Calculated properties

## PtLaGe3 [P2/m], (100) face, 17.0 Å thin film
hybrid DFT (HSE06) results
density of states within about 0.2 eV of the Fermi energy: 0.290 states/eV per atom

## AsTe2, (0001) surface slab, t ≈ 11 Å, outermost Te atoms replaced with S
DFT (LDA) results
remark: doubtful
density of states within about 0.2 eV of the Fermi energy: 0.427 states/eV per atom

## TiMo2 [P-3m1], (11-20) surface, 8.8 Å film
hybrid DFT (HSE06) results
density of states within about 0.2 eV of the Fermi energy: 0.880 states/eV per atom

## MgCa2Sr2 [I4/mmm], (110) face, 11.7 Å thin film
DFT (r2SCAN) results
density of states within about 0.2 eV of the Fermi energy: 1.029 states/eV per atom

## Ir2CeGe2 [P4/nmm], (100) face, 4.2 Å thin film
DFT (r2SCAN) results
density of states within about 0.2 eV of the Fermi energy: 0.593 states/eV per atom
spin polarization ratio near the Fermi energy: 32.18 %
maximum local spin moment: 0.573 μ_B

## Sn4CuCo, (11-20) surface slab, ~9 Å thick ({110} of the parent cubic lattice)
DFT-PBEsol results
remark: doubtful
density of states within about 0.2 eV of the Fermi energy: 0.416 states/eV per atom

## IrCo2Ga [F-43m], (110) surface, 4.1 Å film
hybrid DFT (HSE06) results
density of states within about 0.2 eV of the Fermi energy: 0.362 states/eV per atom
maximum local spin moment: 2.414 μ_B

## Ni3Rh2 [R-3m], (10-11) face, 4.5 Å thin film
DFT (r2SCAN) results
density of states within about 0.2 eV of the Fermi energy: 1.156 states/eV per atom
spin polarization ratio near the Fermi energy: -62.67 %
maximum local spin moment: 1.113 μ_B